First-principles data

[PBEsol ΔSCF on r2SCAN+rVV10 geometries] adsorbate-free W(110), surface W atom (bonded to 10 W, and to Sn of the adsorbate; level with the adsorbate-free surface's top heavy atom) beside intact adsorbed Sn(NMe2)4, 0.88 nm⁻² coverage (remark: its lab check passed, but had no case like this; at best metastable, as a reacted form is lower): W 4f7/2 binding energy (referenced to the Fermi level, calibrated to one measured line) = 31.15 eV, W 4f7/2 chemical shift referenced to the substrate's own W 4f7/2 line = -0.24 eV